First-principles data

Within PBE+D3(BJ), trigonal PtZrS₄ (space group P3m1) (remark: doubtful) is found to have a static dielectric constant of 27.6.
Within GGA-PBEsol, trigonal PbCdSe₂ (space group P3m1) (fixed CdHgSe₂ cell) (remark: without LO-TO splitting) is found to have a highest zone-center phonon frequency of 215 cm⁻¹.
tetragonal Cd₄La (space group I4/mmm) was studied in LDA, where its formation energy equals -0.27 eV per atom.
Within r2SCAN+D3(BJ), rhombohedral Ga₃InCd₂O₈ (space group R3̄m) is found to have a mean electron effective mass of 0.21 electron masses.